{"compound": "AbA-BcB-stacked parallel H-MoTe2 bilayer", "system": "biaxial strain of +1%, stacking sequence read from the bottom up, capital letters denote anions", "method": "HSE06 on r2SCAN+rVV10 geometries", "remark": "not checked against measurements", "splitting of the top two valence bands at K [meV]": 65, "mean electrostatic potential at the upper layer's atoms minus the lower's [mV]": -54.5}
{"compound": "polar AbA BcB configuration of parallel bilayer MoSe2", "system": "stacking listed bottom to top, anions in uppercase", "method": "HSE06 on r2SCAN+rVV10 geometries", "remark": "not checked against measurements", "splitting of the top two valence bands at K [meV]": 51, "mean electrostatic potential at the upper layer's atoms minus the lower's [mV]": -44.9}
{"compound": "polar AbA BcB configuration of parallel bilayer MoS2", "system": "P_⊥ = 0.5 GPa, sites bottom → top, anions uppercase", "method": "rev-vdW-DF2 with spin-orbit coupling", "remark": "not checked against measurements", "splitting of the top two valence bands at K [meV]": 77, "mean electrostatic potential at the upper layer's atoms minus the lower's [mV]": -68.7}